low-density non-crystalline InGaZnO4 (mass density 4.75 g/cm³), O atom (bonded to 1 Ga and 2 Zn; 3.91 Å from the defect) at interstitial H (charge -1; as a hydroxyl; nearest metals Ga at 2.5 Å, Zn at 2.5 Å, Ga at 2.9 Å, Zn at 2.9 Å and Zn at 3.2 Å) by HSE06 on r2SCAN geometries (remark: such values missed their lab check; a learned potential made the glass; metals trap two of the electrons, and in HSE06 such forms are almost never as stable as charge +1; includes a lasting rearrangement of the glass) => ¹⁷O quadrupole coupling C_Q (eQV_zz/h) -5.55 MHz